Calculated properties

In2Li (space group Cmcm) by DFT-PBEsol => phonon-limited resistivity along the most conductive direction at 300 K 16.13 μΩ-cm, resistivity anisotropy ρ_max/ρ_min 3.51, electron-phonon resistivity at 77 K in the Ziman approximation 6.65 μΩ-cm, temperature coefficient of resistivity (TCR) due to electron-phonon scattering at 300 K 0.342 % per K, Drude transport lifetime τ_tr at T = 300 K 6.8 fs, DFT-PBEsol intraband plasma frequency 4.94 eV
Zn3Ni2 (space group I4/mmm) by DFT-PBEsol => phonon-limited resistivity along the most conductive direction at 300 K 4.16 μΩ-cm, resistivity anisotropy ρ_max/ρ_min 1.61, 300 K nanowire resistivity for a square cross section 8 nm on a side 14.7 μΩ-cm
HfTe (space group P4/nmm) by DFT-PBEsol => phonon-limited resistivity along the most conductive direction at 300 K 66.18 μΩ-cm, resistivity anisotropy ρ_max/ρ_min 1.18, electron-phonon resistivity at 77 K in the Ziman approximation 14.29 μΩ-cm, temperature coefficient of resistivity (TCR) due to electron-phonon scattering at 300 K 0.35 % per K, Drude transport lifetime τ_tr at T = 300 K 7.7 fs, DFT-PBEsol intraband plasma frequency 3.01 eV
GaBeIr2 (space group Fm-3m) by DFT-PBEsol => phonon-limited resistivity along the most conductive direction at 300 K 2.68 μΩ-cm, resistivity anisotropy ρ_max/ρ_min 1.00, electron-phonon resistivity at 77 K in the Ziman approximation 0.38 μΩ-cm, temperature coefficient of resistivity (TCR) due to electron-phonon scattering at 300 K 0.38 % per K, Drude transport lifetime τ_tr at T = 300 K 33.0 fs, DFT-PBEsol intraband plasma frequency 7.43 eV
SnTi2C (space group R3m) by DFT-PBEsol => phonon-limited resistivity along the most conductive direction at 300 K 9.00 μΩ-cm, resistivity anisotropy ρ_max/ρ_min 4.45, electron-phonon resistivity at 77 K in the Ziman approximation 1.22 μΩ-cm, temperature coefficient of resistivity (TCR) due to electron-phonon scattering at 300 K 0.42 % per K, Drude transport lifetime τ_tr at T = 300 K 19.6 fs, DFT-PBEsol intraband plasma frequency 4.54 eV
RuBaP (space group P4/nmm) by DFT-r2SCAN => phonon-limited resistivity along the most conductive direction at 300 K 39.85 μΩ-cm
Ni2CaGe2 (space group I4/mmm) by DFT-PBEsol => phonon-limited resistivity along the most conductive direction at 300 K 15.68 μΩ-cm, resistivity anisotropy ρ_max/ρ_min 1.19, electron-phonon resistivity at 77 K in the Ziman approximation 3.16 μΩ-cm, temperature coefficient of resistivity (TCR) due to electron-phonon scattering at 300 K 0.36 % per K, Drude transport lifetime τ_tr at T = 300 K 9.9 fs, DFT-PBEsol intraband plasma frequency 5.30 eV
CaNiCuP2 (space group I-4m2) by DFT-PBEsol => phonon-limited resistivity along the most conductive direction at 300 K 10.48 μΩ-cm, resistivity anisotropy ρ_max/ρ_min 1.27, electron-phonon resistivity at 77 K in the Ziman approximation 1.52 μΩ-cm, temperature coefficient of resistivity (TCR) due to electron-phonon scattering at 300 K 0.39 % per K, Drude transport lifetime τ_tr at T = 300 K 21.6 fs, DFT-PBEsol intraband plasma frequency 4.31 eV
tetragonal GeP by DFT-r2SCAN => phonon-limited resistivity along the most conductive direction at 300 K 4.55 μΩ-cm, resistivity anisotropy ρ_max/ρ_min 7.84, phonon-limited resistivity at 77 K from the Ziman formula (r2SCAN) 0.68 μΩ-cm, r2SCAN phonon-limited TCR at 300 K 0.389 % per K, Drude relaxation time at 300 K (r2SCAN) 11.2 fs, ħω_p (r²SCAN) 8.24 eV
PtLi (space group P63/mmc) by DFT-PBEsol => phonon-limited resistivity along the most conductive direction at 300 K 3.28 μΩ-cm, resistivity anisotropy ρ_max/ρ_min 3.49, 300 K nanowire resistivity for a square cross section 8 nm on a side 7.8 μΩ-cm
TcSi (space group P-6m2) by DFT-PBEsol => phonon-limited resistivity along the most conductive direction at 300 K 11.43 μΩ-cm, resistivity anisotropy ρ_max/ρ_min 4.03, 300 K nanowire resistivity for a square cross section 8 nm on a side 20.0 μΩ-cm
PdLi2H2 (space group I4/mmm) by DFT-r2SCAN => phonon-limited resistivity along the most conductive direction at 300 K 7.41 μΩ-cm, resistivity anisotropy ρ_max/ρ_min 18.29, phonon-limited resistivity at 77 K from the Ziman formula (r2SCAN) 0.79 μΩ-cm, r2SCAN phonon-limited TCR at 300 K 0.56 % per K, Drude relaxation time at 300 K (r2SCAN) 42.8 fs, ħω_p (r²SCAN) 3.25 eV
BiAuSrLiAs (space group P4/nmm) by DFT-PBEsol => phonon-limited resistivity along the most conductive direction at 300 K 21.12 μΩ-cm, resistivity anisotropy ρ_max/ρ_min 22.42, electron-phonon resistivity at 77 K in the Ziman approximation 7.15 μΩ-cm, temperature coefficient of resistivity (TCR) due to electron-phonon scattering at 300 K 0.34 % per K, Drude transport lifetime τ_tr at T = 300 K 10.3 fs, DFT-PBEsol intraband plasma frequency 3.91 eV
BePt2Mg (space group P4/mmm) by DFT-PBEsol => phonon-limited resistivity along the most conductive direction at 300 K 3.49 μΩ-cm, resistivity anisotropy ρ_max/ρ_min 1.12, electron-phonon resistivity at 77 K in the Ziman approximation 0.58 μΩ-cm, temperature coefficient of resistivity (TCR) due to electron-phonon scattering at 300 K 0.39 % per K, Drude transport lifetime τ_tr at T = 300 K 24.7 fs, DFT-PBEsol intraband plasma frequency 7.26 eV
CaLu2BiPo2 (space group P-3m1) by DFT-PBEsol => phonon-limited resistivity along the most conductive direction at 300 K 24.79 μΩ-cm, resistivity anisotropy ρ_max/ρ_min 2.32, electron-phonon resistivity at 77 K in the Ziman approximation 6.65 μΩ-cm, temperature coefficient of resistivity (TCR) due to electron-phonon scattering at 300 K 0.34 % per K, Drude transport lifetime τ_tr at T = 300 K 15.4 fs, DFT-PBEsol intraband plasma frequency 3.22 eV
Ag4O (space group P-43m) by DFT-PBEsol => phonon-limited resistivity along the most conductive direction at 300 K 49.32 μΩ-cm, resistivity anisotropy ρ_max/ρ_min 1.00, 300 K nanowire resistivity for a square cross section 8 nm on a side 133.9 μΩ-cm